Simulation summary

InGa4AlSb6 (P3m1) | r2SCAN meta-GGA | softest optical mode frequency at q = 0 (negative if unstable) 27.03 cm^-1 | lattice thermal conductivity at room temperature, averaged over x, y and z 14.92 W/m-K | lattice thermal conductivity perpendicular to the c axis at room temperature 17.40 W/m-K | Tr(κ_L)/3 at room temperature with zero isotopic mass variance 15.14 W/m-K
ordered CdS0.2Te0.8 (R3m) | DFT (PBEsol) | softest optical mode frequency at q = 0 (negative if unstable) 20.90 cm^-1
Cu2PtAl3 (Cmmm) | r2SCAN meta-GGA | softest optical mode frequency at q = 0 (negative if unstable) 71.21 cm^-1
Ge3Sn2Se4Te (R3m) | PET-OMAD-S (machine-learned potential) | softest optical mode frequency at q = 0 (negative if unstable) 32.49 cm^-1
ScGe2 (Cmcm), biaxially strained by -1% in the (001) plane | HSE12s | softest optical mode frequency at q = 0 (negative if unstable) 90.52 cm^-1
Ge7Si (Cm), +2.25% shear strain between [100] and [010] | GFN1-xTB (tight binding) | softest optical mode frequency at q = 0 (negative if unstable) 51.93 cm^-1
ScGa2Al2N5 (R3m) | DFT (PBEsol) | softest optical mode frequency at q = 0 (negative if unstable) 62.62 cm^-1
CsMg2Cd2As3 (P4mm) | r2SCAN meta-GGA | softest optical mode frequency at q = 0 (negative if unstable) 40.44 cm^-1 | lattice thermal conductivity at room temperature, averaged over x, y and z 1.320 W/m-K | lattice thermal conductivity perpendicular to the c axis at room temperature 1.761 W/m-K | κ_ph ∥ c at room temperature 0.437 W/m-K | Tr(κ_L)/3 at room temperature with zero isotopic mass variance 1.348 W/m-K